Compound; Symmetry; System; Theory; Remark; Result
Zn2In2S5; R3m; -2.25% biaxial strain in the (11-20) plane; r2SCAN+D3(BJ); -; "energy relative to the unstrained cell 7.451 meV/atom; mean in-plane stress, positive in tension -2.328 GPa"
Cu3AsS3Se; Cm; -1.5% biaxial strain in the (010) plane; MACE-MPA-0 (machine-learned potential); -; "energy relative to the unstrained cell 2.772 meV/atom; mean in-plane stress, positive in tension -1.531 GPa"
CaIn2SiO6; Cc; -2.4% biaxial strain in the (001) plane; r²SCAN; -; "energy relative to the unstrained cell 9.095 meV/atom; mean in-plane stress, positive in tension -4.459 GPa"
orthorhombic Mg5TeSe4; Immm, #71; +2% biaxial strain in the (100) plane; CHGNet 0.3.0 (machine-learned potential); -; "energy relative to the unstrained cell 4.794 meV/atom; mean in-plane stress, positive in tension 1.726 GPa"
rhombohedral perovskite lanthanum cobaltite; -; -0.5% biaxial strain in the (0001) plane; r²SCAN; -; "energy relative to the unstrained cell 0.729 meV/atom; mean in-plane stress, positive in tension -1.863 GPa"
cinnabar (mercury sulfide); P3221, #154; -1.5% biaxial strain in the (11-20) plane; HSE06+D3; -; "energy relative to the unstrained cell 1.575 meV/atom; mean in-plane stress, positive in tension -0.604 GPa"
rhombohedral CdGa4P4S; R3m, #160; -0.75% biaxial strain in the (10-10) plane; PET-OMAD-S (machine-learned potential); -; "energy relative to the unstrained cell 1.048 meV/atom; mean in-plane stress, positive in tension -1.097 GPa"
tetragonal Sc4Au3Cu; P4/mmm, #123; +1.5% biaxial strain in the (001) plane, other dimensions held; PBEsol; doubtful; energy relative to the unstrained cell 6.015 meV/atom
monoclinic Ag5SbS4; C2/m, #12; +2% uniaxial strain along [100], other dimensions held; SOGGA; -; "energy relative to the unstrained cell 2.930 meV/atom; uniaxial stress, positive in tension 2.503 GPa"
Ag5FCl4; I4/mmm; +2.4% biaxial strain in the (001) plane, other dimensions held; PBEsol; -; "energy relative to the unstrained cell 5.993 meV/atom; mean in-plane stress, positive in tension 2.010 GPa"
hexagonal SrAg4Zn; P-6m2, #187; +2% biaxial strain in the (0001) plane; HSE06; -; "energy relative to the unstrained cell 4.691 meV/atom; mean in-plane stress, positive in tension 1.371 GPa"
trigonal Pt2In3; P-3m1, #164; -2% uniaxial strain along [11-20]; SevenNet-0 (machine-learned potential); -; "energy relative to the unstrained cell 1.539 meV/atom; uniaxial stress, positive in tension -1.132 GPa"
rhombohedral Mg2ZrPbO6; R3, #146; +2% biaxial strain in the (0001) plane; SCAN; -; "energy relative to the unstrained cell 8.994 meV/atom; mean in-plane stress, positive in tension 6.248 GPa"
Fe2In3; P-3m1; +2% biaxial strain in the (0001) plane; PET-OMat-S (machine-learned potential); -; "energy relative to the unstrained cell 7.443 meV/atom; mean in-plane stress, positive in tension 2.975 GPa"
monoclinic Ag2SnSbSe4; P2/m, #10; -1.2% biaxial strain in the (001) plane; PET-MAD-S 1.6 (machine-learned potential); -; "energy relative to the unstrained cell 1.567 meV/atom; mean in-plane stress, positive in tension -0.899 GPa"
Sc2Hf2CoIrCu2; P-4m2; +3% biaxial strain in the (100) plane; PET-OMat-S (machine-learned potential); -; "energy relative to the unstrained cell 17.71 meV/atom; mean in-plane stress, positive in tension 5.381 GPa"
orthorhombic lithium tetraselenophosphate; Pmn21, #31; -2.4% biaxial strain in the (010) plane, other dimensions held; r²SCAN; doubtful: two programs disagree under PBEsol; energy relative to the unstrained cell 5.504 meV/atom
tetragonal HfPd2In; P4/mmm, #123; -0.8% biaxial strain in the (001) plane; MACE-MPA-0 (machine-learned potential); -; "energy relative to the unstrained cell 1.193 meV/atom; mean in-plane stress, positive in tension -1.288 GPa"
tetragonal Ta4FeP; P4/mcc, #124; -2.4% biaxial strain in the (001) plane; SevenNet-l3i5 (machine-learned potential); -; "energy relative to the unstrained cell 7.777 meV/atom; mean in-plane stress, positive in tension -3.205 GPa"
Al8PAs5Sb2; R3m; +1% biaxial strain in the (11-20) plane; PET-OMat-S (machine-learned potential); -; "energy relative to the unstrained cell 2.002 meV/atom; mean in-plane stress, positive in tension 1.301 GPa"
monoclinic HgZn4S2Te3; Cm, #8; -0.75% biaxial strain in the (001) plane; CHGNet 0.3.0+D3(BJ) (machine-learned potential); -; "energy relative to the unstrained cell 0.190 meV/atom; mean in-plane stress, positive in tension -0.165 GPa"
rhombohedral ScSb3Se6; R-3m, #166; +1% biaxial strain in the (0001) plane; rev-vdW-DF2; -; "energy relative to the unstrained cell 1.466 meV/atom; mean in-plane stress, positive in tension 0.902 GPa"
trigonal CrTiNbN3; P3m1, #156; +0.75% biaxial strain in the (10-10) plane; SevenNet-0 (machine-learned potential); -; "energy relative to the unstrained cell 0.547 meV/atom; mean in-plane stress, positive in tension 1.265 GPa"
L12 Pt3Sn; -; -1% uniaxial strain along [111]; PET-OMAD-S (machine-learned potential); -; "energy relative to the unstrained cell 0.949 meV/atom; uniaxial stress, positive in tension -1.902 GPa"
Cs2Sr2PAs; P4mm; -2.25% biaxial strain in the (001) plane; PBEsol; -; "energy relative to the unstrained cell 4.408 meV/atom; mean in-plane stress, positive in tension -0.804 GPa"
monoclinic PdCoNiAuIn6; Pm, #6; -1.5% biaxial strain in the (001) plane; PBEsol; doubtful; energy relative to the unstrained cell 4.925 meV/atom
cubic KBaP; F-43m, #216; +2.4% biaxial strain in the (110) plane, other dimensions held; PBEsol; -; "energy relative to the unstrained cell 6.657 meV/atom; mean in-plane stress, positive in tension 1.319 GPa"
ferruccite (NaBF4); Cmcm; +2.4% uniaxial strain along [001]; PBEsol; -; "energy relative to the unstrained cell 0.636 meV/atom; uniaxial stress, positive in tension 1.221 GPa"
tetragonal RhCo3Ni2Ga6; I4/mmm, #139; -1.5% biaxial strain in the (110) plane; SevenNet-0 (machine-learned potential); -; "energy relative to the unstrained cell 1.193 meV/atom; mean in-plane stress, positive in tension -0.803 GPa"
orthorhombic Ba2CdS3; Pnma, #62; +1.8% shear strain between [100] and [001]; rev-vdW-DF2; -; "energy relative to the unstrained cell 0.731 meV/atom; shear stress 0.452 GPa"
orthorhombic BaSrZr2O6; Imm2, #44; -2% uniaxial strain along [100]; rigid-ion Morse (force field); -; "energy relative to the unstrained cell 4.216 meV/atom; uniaxial stress, positive in tension -4.672 GPa"
triclinic C14H4S12; P-1, #2; +2.4% biaxial strain in the (010) plane, other dimensions held; PET-OMat-S+D3(BJ) (machine-learned potential); -; "energy relative to the unstrained cell 2.606 meV/atom; mean in-plane stress, positive in tension 0.978 GPa"